DFT results

[DFT-LDA] copper aluminium ditelluride (space group P3m1), +0.5% biaxial strain parallel to (0001): energy relative to the unstrained structure = 0.437 meV per atom, average in-plane normal stress (+ tensile, − compressive) = 0.599 GPa
[GGA-PBE] Cs2I6InLi (space group P4/mmm), at 0.5 GPa: calculated E_g = 0.00 eV
[r²SCAN+rVV10] GST-124, sheet (remark: doubtful): ionization energy = 5.21 eV
[BLYP] GeHf4O16SiSn2 (space group P-4m2), ε = +1.6% along [110], all other strain components zero: calculated E_g = 3.30 eV